Computed values

Calculations on the reaction Ga(CH3)3(g) → Ga(CH3)2* + CH3* (dissociative adsorption; Ga(CH3)2 goes to the As atom and CH3 to the Ga atom) at two bonded surface atoms (bare Ga and bare As) on clean GaAs(111)A-(2×2) surface (periodic surface cell, 1.66 nm²) with HSE06-D3(BJ)//r²SCAN+rVV10 (remark: r2SCAN+rVV10 missed its lab check on barriers) yield an activation barrier relative to the adsorbed state of 0.08 eV, a relative energy of the transition state (zero = separated reactants) of -0.74 eV, an Ea,rev of 0.67 eV and an energetic span of the reaction path (largest rise from any state to a later one) of 0.08 eV.
With r2SCAN, we obtain for an O atom (bonded to 3 In and 1 Zn; 3.82 Å from the defect) at an O vacancy (charge 0; the missing O was bonded to 3 In; nearest metals In at 1.5 Å, In at 2.2 Å, In at 2.6 Å, In at 3.5 Å and Zn at 3.5 Å) in a-InGaZnO (In:Ga:Zn = 5:1:6) (remark: not checked against measurements; a learned potential made the glass; includes a lasting rearrangement of the glass; with the core hole its sign may differ) an O 1s XPS binding energy shift (initial-state approximation) referenced to the mean of all O sites in the defect-free film of 0.09 eV and a defect-induced initial-state shift in the O 1s binding energy of the same atom of 0.13 eV.
Calculations on an interstitial Mo atom in cubic Sc₂O₃ (Ia-3) (under the most favourable growth conditions for the dopant, Δμ_Mo = 0 eV relative to the elemental phase) with r²SCAN with HSE06 band edges (remark: a lower state may be missing; an unsure finite-size correction; not checked against measurements) yield a defect formation energy of the +6 charge state for EF at the valence band edge of -8.67 eV, a defect formation energy of the +5 charge state for EF at the valence band edge of -7.74 eV, a defect formation energy of the +4 charge state for EF at the valence band edge of -6.42 eV, a defect formation energy of the +3 charge state for EF at the valence band edge of -4.79 eV and a defect formation enthalpy with the Fermi energy at midgap of 3.75 eV.
Calculations on the reaction Si-Si + NH3 → Si-NH2 + H-Si of one molecule with one Si-Si bond in silicon-rich hydrogenated amorphous silicon nitride (SiN:H) with 13% H (modelled as Si52N56H16) (at one 2.37 Å bond picked as typical, with the attacked Si bonded to 2 N and 2 Si, and the leaving Si to 1 H, 2 N and 1 Si at angles of 100°, 114° and 119° to the bond, before the molecule comes) with r²SCAN+rVV10 (remark: the glass is a bond-switching model) yield a QTAIM charge of the attacked Si center of 1.52 e and a partial charge (Bader) on the leaving Si of 2.06 e.
Calculations on an O atom (bonded to 3 In; 3.24 Å from the defect) at an O vacancy holding one H (charge +1; as H on metal; the missing O was bonded to 3 In and 1 Ga; nearest metals In at 2.1 Å, In at 2.1 Å, Ga at 2.4 Å, In at 2.6 Å and In at 3.6 Å) in In-Ga-O in the amorphous phase (In:Ga at. ratio 3:1) with LAK on r²SCAN geometries (remark: such values missed their lab check; a learned potential made the glass) yield a nuclear quadrupole coupling constant C_Q of ¹⁷O of 4.58 MHz.
Calculations on a bilayer of GaSe-type GaInSe2 (Se-Ga-In-Se from the bottom) on ZrSe2 in AbC BaaB stacking (sites lettered from the bottom, anions in capitals, strained to a common lattice) with rev-vdW-DF2 with spin-orbit coupling (remark: not checked against measurements) yield a VBM at Γ relative to the vacuum level above of -5.943 eV, a layer-resolved VBM weight (layer 1, numbered bottom to top) of 0.00 %, a layer-resolved VBM weight (layer 2, numbered bottom to top) of 100 %, a CBM energy at the M point referenced to the top-surface vacuum level of -5.590 eV, a contribution of layer 1 from the bottom to the conduction band minimum of 99 % and a contribution of layer 2 from the bottom to the conduction band minimum of 1 %.
With HSE06, we obtain for a vacancy of Ge next to interstitial F in diamond-cubic Ge (Fd-3m) (in its lowest form at each charge) (remark: the spin is unsure) a CTL (0/-1) referenced to the valence band edge, cell volume changed hydrostatically by -1.5% of 0.313 eV, a CTL (0/-1) referenced to the valence band edge, cell volume changed hydrostatically by +1.5% of 0.287 eV, a defect level E(0/-1) − Ev in the most stable orientation, uniaxially stressed along [110] to -1% strain of 0.316 eV and a defect level E(0/-1) − Ev in the most stable orientation, uniaxially stressed along [110] to +1% strain of 0.254 eV.
Calculations on the vacancy–Ga complex (V_In–Ga_In) in bixbyite In₂O₃ (In sites: CN = 6 to O, d_avg = 2.19 Å, and CN = 6 to O, d_avg = 2.19 Å, M = 2 μB (q = +1), 1 μB (q = 0)) with HISS (remark: the same atoms are lower as another defect; this method missed its lab check) yield an ε(1+/0) − Ev of 1.37 eV and an Ec − ε(1+/0) of 2.17 eV.
Calculations on a C atom (in a molecule with no bond to the surface; bonded to H, N and 2 C; one of 2 alike) of intact adsorbed SiH3(NiPr2) on amorphous SiO2 with 4.1 OH per nm² (coverage 0.69 per nm²) with PBEsol ΔSCF on r²SCAN+rVV10 geometries (remark: not checked against measurements; one small patch, and a learned potential made the glass; the surface is metastable, as it has a lower form; at best metastable, as a reacted form is lower) yield a core-level C 1s binding-energy shift (relative to C bonded to H, N and 2 C in gaseous SiH3(NiPr2)) of 0.09 eV.
With r²SCAN ΔSCF on HSE06 geometries, we obtain for an added N atom (bonded to 2 Ga at 1.91 to 1.95 Å, 1 Zn at 1.95 Å and 1 In at 2.17 Å; 2.2 Å into the amorphous InGaZnO4 from the interface) at an O vacancy with added N (charge -1; 2.2 Å into the amorphous InGaZnO4 from the interface) in a stack of amorphous InGaZnO₄ with an amorphous SiO₂ overlayer (model #2) (remark: atoms' shifts narrowly missed their lab check; one small model of the interface; includes a wider rearrangement of the stack) a N 1s core-level binding energy referenced to the a-InGaZnO₄ VBM (calibrated against one experimental line) of 394.80 eV.
Calculations on O transfer to the surface (MoO₂Cl₂* → MoOCl₂* + O*) on the Si-terminated (112) slab of tetragonal MoSi₂ with a preadsorbed I layer of 5.6 atoms nm⁻² (cell cross-section 1.24 nm^2) with rev-vdW-DF2 (remark: this method missed its lab check on clean surfaces' barriers; the surface itself rearranges; the layer rearranges into a higher form than its reference, and a lower one may exist; the search may have missed a lower arrangement of the layer) yield a reaction barrier measured from the adsorbed reactant of 0.59 eV, a transition-state energy referenced to the vapor-phase reactant of -1.09 eV and a transition-state energy relative to that on the clean surface, both referenced to the gas phase of 1.48 eV.
Calculations on the aqueous cleavage of the Ga-O bond of Ga(OH)2(H2O)-OZn(OH)(H2O)2 (a cluster model of an oxide of In, Ga, Zn or Sn, such as IGZO or ITO) by HF with H3O⁺ (3 extra explicit H2O, [preassociated etchant] = 1 M, via initial coordination of the entering group to the metal) with PBE0-D3(BJ)/SMD//B3LYP-D4 (remark: this method missed its lab check; a structure keeps a stray imaginary mode; includes the metal's uptake of water; the metal may hold too few waters; forms with a further bridge, which can be much lower, were left out) yield a G(product complex) − G(separated reactants) at 25 °C of -84.0 kJ/mol.
Calculations on an interstitial Si atom in TaN (P-62m) with optB86b-vdW on r²SCAN geometries (remark: not checked against measurements; may not be converged with the cell's size; it pushes an atom of N off its site) yield a solution energy of Si relative to bulk Si of 6.35 eV.
Calculations on the etch step (*Si)2SiI2 → the surface without it + SiI2(g) (SiI2 leaving; once the site has reacted with 1 HI) on Si(111) with a single hydrogen atom chemisorbed on each first-layer silicon atom (supercell cross-section 1.15 nm²) with r²SCAN+rVV10 (remark: its k-points omit Γ, so the gap may be too wide) yield a slab HOMO energy vs. vacuum before the reaction step of -5.36 eV, a vacuum-aligned LUMO level of the starting slab of -3.89 eV, a highest occupied eigenvalue of the reacted slab, referenced to the vacuum level, with no gas-phase products present of -5.01 eV and a lowest unoccupied eigenvalue of the reacted slab, referenced to the vacuum level, with no gas-phase products present of -4.26 eV.
With ωB97X-D3(BJ), we obtain for an intermediate in the gas-phase oxidative addition of GeH₄ to W(CO)₅ to give WH(GeH₃)(CO)₅ (in the singlet state, with the new bonds and those yet to be cleaved) a Ge–H distance (bond broken in the reaction) of 1.70 Å, a Mayer bond order of the reaction's scissile Ge–H bond of 0.47, a W–Ge separation for the bond created by the reaction of 2.78 Å, a tungsten-germanium bond order from Mayer analysis for the bond that the reaction forms of 0.47, a W–H separation for the bond created by the reaction of 1.83 Å and a tungsten-hydrogen bond order from Mayer analysis for the bond that the reaction forms of 0.41.
With HSE06, we obtain for Re incorporated on the Ti sublattice in cubic SrTiO₃ (Pm-3m) (remark: spin-orbit coupling matters here, and is left out; a less sure level; less sure for a partly filled d or f shell; a charge may not be stable; the host's gap is unsure) an ε(2+/1+) − Ev of 2.29 eV, an Ec − ε(2+/1+) of 1.04 eV, an ε(1+/0) − Ev of 2.46 eV and an Ec − ε(1+/0) of 0.87 eV.
With r2SCAN, we obtain for the Hf–Ga complex (Hf_Al–Ga_Al) in alpha-Al₂O₃ (charge state +1) (remark: such values missed their lab check, which had only other elements) an initial-state Al 2p BE shift vs. the perfect crystal (avg. of 3 atoms, 2.9 Å from defect center) of 0.38 eV and an initial-state Al 2p BE shift vs. the perfect crystal (avg. of 2 atoms, 3.0 Å from defect center) of 0.48 eV.
With r2SCAN, we obtain for the 12 O atoms (those within 4 Å of the defect) at an O vacancy (charge +2; the missing O was bonded to 1 Ga and 3 Zn; nearest metals Zn at 2.0 Å, Zn at 2.0 Å, Ga at 2.2 Å, Zn at 2.8 Å and Ga at 3.0 Å) in a-InGaZnO (In:Ga:Zn = 1:3:6) (remark: not checked against measurements; a learned potential made the glass; includes a lasting rearrangement of the glass; without the cell's charged background, about 0.2 eV higher per unit of positive charge) an average initial-state O 1s core-level binding energy shift relative to the same atoms in the defect-free structure of 0.05 eV.
With PBEsol on HSE06 geometries, we obtain for the Ta–S complex (Ta_Hf–S_O) in monoclinic HfO₂ (charge 0, spin 1/2, on the O site with 3 Hf at a mean 2.08 Å, about C1 symmetry, nucleus: Hf with 7 O at 2.04 to 2.23 Å, 3.49 Å from the atom with the most spin) (remark: hardly checked against measurements for such a metal; the isotropic part lacks core polarization) an isotropic component of the ¹⁷⁷Hf hyperfine tensor of 12.4 MHz and an axial part (A∥ − A_iso)/2 of the ¹⁷⁷Hf hyperfine tensor of -0.42 MHz.
With HISS, we obtain for Sn on In's site next to interstitial O in InGaZnO4 (P2/m) (with its cations ordered, on the In site with 6 O neighbours at a mean 2.19 Å, net spin 1 μB at charge 0 and 0 μB at charge -1) (remark: one charge is never the lowest (negative U); it has rearranged away from the named sites; the pair isn't bound at some charges; one vibration describes it poorly; such values missed their lab check) a Huang–Rhys factor for lattice relaxation after the charge-state change -1 → 0, evaluated in charge state 0 of 37, an effective vibrational quantum ħΩ at charge 0 along the generalized coordinate Q between charge states 0 and -1 of 25 meV, a Huang–Rhys factor for lattice relaxation after the charge-state change 0 → -1, evaluated in charge state -1 of 57 and an effective vibrational quantum ħΩ at charge -1 along the generalized coordinate Q between charge states 0 and -1 of 37 meV.
With HSE06 on r²SCAN geometries, we obtain for an O atom (bonded to 2 In and 1 Ga; 3.45 Å from the defect) at an O vacancy (charge 0; the missing O was bonded to 1 In and 2 Ga; nearest metals Ga at 1.6 Å, In at 1.7 Å, Ga at 2.2 Å, Zn at 2.9 Å and In at 3.1 Å) in a-InGaZnO (In:Ga:Zn = 2:3:1) (remark: such values missed their lab check; a learned potential made the glass) a nuclear quadrupole coupling constant C_Q of ¹⁷O of 6.02 MHz.
Calculations on an In atom (bonded to 5 O; 3.29 Å from the defect) at an O vacancy holding two H (charge 0; as two H on metals; the missing O was bonded to 2 In, 1 Ga and 1 Zn; nearest metals Zn at 2.1 Å, In at 2.2 Å, Ga at 2.3 Å, In at 2.4 Å and In at 3.3 Å) in a-InGaZnO (In:Ga:Zn = 1:2:1) with r2SCAN (remark: such values missed their lab check, which had only other elements; a learned potential made the glass) yield a C_Q(¹¹⁵In) of 85 MHz and a η (EFG) of 0.85.
With rev-vdW-DF2, we obtain for the loss of one F atom from adsorbed CF₃C(O)CC(CF₃)O to the Rh(100) surface, leaving CF₂C(O)CC(CF₃)O* and F* (remark: not checked against measurements) a surface reaction energy ΔE, each adsorbate in its own cell of 0.01 eV.
Calculations on Ir on Ga's site in zinc-blende GaP (F-43m) with DD-RSH-CAM yield a no-phonon line energy for hole trapping by the defect in charge state -1 of 1.42 eV, a Franck–Condon shift for hole capture at charge -1 of 0.19 eV, an average vibrational quantum for hole capture by a center of charge -1 of 30 meV, a S (Huang–Rhys, lower bound) for h⁺ capture at q = -1 of 6.4, a classical barrier for nonradiative hole capture in charge state -1 of 1.96 eV and a vertical emission energy for radiative hole capture by the -1 state of 1.23 eV.